Computed values

AlN(0001), with OH on three in four of the top Al atoms and H2O on the rest, surface O atom (bonded to 2 H and Al; donating 2 H bonds to O; level with the adsorbate-free surface's top heavy atom; O-Al 1.79 Å) beside reacted acetic acid (split into C2H3O2 (on Al) and H (on O)), coverage 1.00 per nm²; r2SCAN+rVV10 (remark: the slab has an unscreened polarization field; the surface is metastable, as it has a lower form; other products may be lower); minimum bond distance r$_{min}$(O–H) 1.00 angstrom; longest O–H bond length 1.14 angstrom; r(H···O) of the shortest donated H-bond 1.27 angstrom
NiAl (CsCl prototype) with Ni replaced by Mn at the Σ5 [001](210) STGB, boundary loaded with 5.45 solute atoms per nm²; PBEsol + Landauer transport (remark: the same calculation in r2SCAN missed its lab check on pure metals' clean boundaries; the solute changed the boundary's structure; what a magnetic solute adds depends strongly on the functional; may not be converged); spin-up channel area-specific resistance 1.38 fΩ m²; specific resistance, ↓ spin channel only 2.21 fΩ m²
complexation reaction [Ga(H$_2$O)$_6$]³⁺ + C$_6$H$_{18}$N$_4$ = [Ga(C$_6$H$_{19}$N$_4$)(OH)(H$_2$O)$_2$]³⁺ + 3 H$_2$O in water, ligand, in any protonation state: triethylenetetramine; LC-ωPBE-D3(BJ)/SMD//B3LYP-D4 with no outer waters (remark: the same calculation in ωB97M-V/SMD missed its lab check; the method's mean absolute error on like measurements is 10.4 log units); log K for binding at 25 °C 40.3
gaseous carbonyl fluoride (COF2), F atom (bonded to C; one of 2 alike), free molecule; all-electron r2SCAN ΔSCF on r2SCAN+rVV10 geometries; F 1s XPS chemical shift referenced to the F atom bonded to H in the free HF molecule 1.23 eV
monoclinic ZrO$_2$ [P2$_1$/c], O vacancy defect next to a substitutional Ca impurity at the Zr site (v$_{O}$–Ca$_{Zr}$), charge -1, spin 1/2, on the O site with 3 Zr at a mean 2.09 Å, about C1 symmetry, nucleus: O with 3 Zr at 2.09 to 2.26 Å and 1 Ca at 2.34 Å, 4.54 Å from the atom with the most spin; hybrid DFT (HSE06); smallest-magnitude principal value of the ¹⁷O hyperfine tensor -1.30 MHz; ¹⁷O HFC principal value A$_{ii}$ (second largest in magnitude) -1.62 MHz; largest-magnitude principal value of the ¹⁷O hyperfine tensor -10.4 MHz; A$_{iso}$^core(¹⁷O) 1.80 MHz
the gas-phase protolysis Pt(MeCp)(CH3)3 + (CH3)2NNH2 → Pt(CH3N(CH3)NH)(MeCp)(CH3)2 + CH4; r2SCAN-D4//ωB97X-D3(BJ) (remark: the same calculation in ωB97M-V missed its lab check on activation energies); ΔH‡(298 K) relative to separated reactants on the singlet surface 164.2 kJ/mol
the reaction H2* → 2 H* on Si-terminated CoSi2(111) precovered with 10.8 H per nm², 1.12 nm² cell; harmonic transition-state theory on optB88-vdW//rev-vdW-DF2 (remark: the same calculation in rev-vdW-DF2 missed its lab check on clean surfaces' barriers); log10 of the forward rate constant in s⁻¹ at 200 °C -0.5; log10 of the forward rate constant in s⁻¹ at 300 °C 1.3; log10 of the forward rate constant in s⁻¹ at 400 °C 2.5; log10 k$_b$ (s⁻¹ per site, unit coverages) at 300 °C -0.2; base-10 logarithm of the reaction probability per incident gas molecule at 300 °C, if not blocked by the layer -10.3
monoclinic P21/c ZrO$_2$ with 3.12% Sr substitution on the cation sublattice and, on the O sublattice, 1.56% charge-compensating plus 3.12% uncompensated vacancies, unstressed, disorder represented by a single Zr$_{31}$SrO$_{61}$ quasirandom cell; DFT (r2SCAN) (remark: not checked against measurements); smallest of the three pseudocubic lattice parameters 5.154 angstrom; b$_{pc}$ (a$_{pc}$ ≤ b$_{pc}$ ≤ c$_{pc}$) 5.236 angstrom; maximum pseudocubic lattice parameter 5.321 angstrom
single Pd atom adsorbed on clean InP(110); r2SCAN+rVV10 (remark: this method missed its lab check on metal adatoms; one such structure, met by chance); adsorption energy referenced to the free atom, for the incorporated or reconstructed state -3.889 eV
interstitial H near the interfaces of the HfO$_2$/SiO$_2$ stack on Si(001), interface 4, a-SiO$_2$ on the lower Si(001) face, 0.5 Å into the SiO$_2$, charge +1: bonded to 1 O, charge -1: bonded to 1 Si; TASK (remark: one site in one model; one charge is only metastable; its rebonding leaves an atom further out short of a bond; its depth differs with its charge; the same calculation in HSE06 missed its lab check); ε(0/-1) − E$_{VBM}$, Si -0.49 eV
bare Ir(111), Si atom (bonded to 3 H, and to Ir of the surface) of intact adsorbed SiH3, coverage 0.98 per nm²; PBEsol ΔSCF on r2SCAN+rVV10 geometries (remark: its lab check passed, but had no case like this; at best metastable, as a reacted form is lower); BE(Si 2p3/2) relative to the Fermi edge with single-line experimental calibration 98.86 eV
HfZrO4 [Pc], Sr on Hf's site next to W on Hf's site, polar orthorhombic phase, Hf and Zr in alternate (001) planes, charge 0, atom: W with 7 O at 1.79 to 2.24 Å, part of the defect; r2SCAN ΔSCF (remark: such values missed their lab check, which had only other elements); W 4f BE shift referenced to the tungsten-on-hafnium defect with charge +2 -0.33 eV; initial-state component of the W 4f XPS chemical shift, referenced to tungsten substituting for hafnium in the +2 charge state -0.38 eV; final-state relaxation contribution to the W 4f BE shift (reference: W on the Hf sublattice at charge +2) 0.05 eV